* cubic Sc$_{12}$Ni$_6$Si (Im$\bar{3}$, no. 204): Meep, on r²SCAN wire-grid polarizer extinction ratio at 365 nm 24.1 dB, wire-grid polarizer transmittance at 365 nm 65 %
* orthorhombic Ca$_4$Rh$_5$P$_5$ (Cmcm, no. 63): Meep, on r²SCAN+rVV10 wire-grid polarizer extinction ratio at 365 nm 17.5 dB, wire-grid polarizer transmittance at 365 nm 62 %